Simulation summary

Pca2₁ Hf0.75Zr0.25O2 with 12.5% Y on cation sites, compensated by vacancies on 3.12% of O sites, stress-free, one quasi-random Hf21Zr7Y4O62 cell by r2SCAN+rVV10 (remark: not checked against measurements) -> average high-frequency dielectric constant ε∞ 4.66
dissociation of adsorbed CH2CH2NH2 into adsorbed CHCH2NH2 and H on the Co/Si-terminated CoSi2(110) surface by r2SCAN+rVV10//rev-vdW-DF2 (remark: the same calculation in rev-vdW-DF2 missed its lab check) -> energy barrier for the surface reaction from the adsorbed initial state 0.83 eV